Computed values

cubic diamond (C), lithium on a lattice site, charge -2, spin 1/2, about C3v symmetry, nucleus: C with 4 C at 1.53 to 1.55 Å, 5.19 Å from the atom with the most spin, mean of 3 alike
functional: PBEsol on HSE06 geometries
¹³C Fermi contact term a: 8.11 MHz
anisotropic ¹³C HFC A_aniso (A∥ = A_iso + 2A_aniso): 1.24 MHz
local spin population from Voronoi analysis: 0.009 electrons

4H-SiC, pair made of a scandium dopant on a silicon site and a missing carbon atom, 4H polytype, charge -2, spin 1/2, on the hexagonal site of C and the quasi-cubic site of Si, about Cs symmetry, nucleus: C with 4 Si at 1.88 to 1.95 Å, 3.4 Å from the atom with the most spin, mean of 2 alike
functional: r2SCAN on HSE06 geometries
remark: in a test radical the isotropic part was over 25% off the all-electron value
¹³C Fermi contact term a: 64.3 MHz
anisotropic ¹³C HFC A_aniso (A∥ = A_iso + 2A_aniso): 6.00 MHz